1. orthorhombic PaCsS3 (Cmcm): r2SCAN+rVV10 density 5.10 g/cm³, energy above competing phases 29 meV/atom, cohesive energy 5.19 eV/atom
2. hexagonal PtMnY (P63/mmc): r2SCAN meta-GGA net magnetic moment 0.0 μB/atom
3. rhombohedral Co3YNa2O8 (R-3m): r2SCAN meta-GGA volume 11 Å³/atom
4. scacchite (MnCl2) (R-3m): r2SCAN+rVV10 density 3.10 g/cm³, energy above competing phases -411 meV/atom, cohesive energy 3.70 eV/atom; vs experimental value: density 2.98 g/cm³ (given as specific gravity), cohesive energy 240.4 kcal/mol
5. hexagonal Ga3Zr5B (P63/mcm): r2SCAN meta-GGA density 6.77 g/cm³, energy above competing phases 21 meV/atom, cohesive energy 5.47 eV/atom, states at Fermi level 0.68 per eV per atom
6. RbMnF3 (P63/mmc): r2SCAN+U computed band gap 4.0 eV
7. Si2CNF (Pca21): r2SCAN+rVV10 formation energy -1.4 eV/atom
8. tetragonal AlEu2Ge2 (P4/mbm): r2SCAN meta-GGA largest atomic moment 6.74 μB, magnetisation 0.00 T, size of the spin polarisation at Fermi level 0.0 %, lead of parallel spins over the best other order -17 meV per magnetic atom
9. cubic BeRh2Ge (Fm-3m): r2SCAN meta-GGA density 9.77 g/cm³, energy above competing phases 52 meV/atom, cohesive energy 5.23 eV/atom, states at Fermi level 0.28 per eV per atom
10. monoclinic CrCaSiO5 (C2/c): r2SCAN meta-GGA net magnetic moment 0.2 μB/atom
11. hexagonal PtKSb (P63/mmc): r2SCAN+rVV10 volume 29 Å³/atom
12. rhombohedral Ir3RhNiFe3 (R3m): r2SCAN meta-GGA formation energy -0.1 eV/atom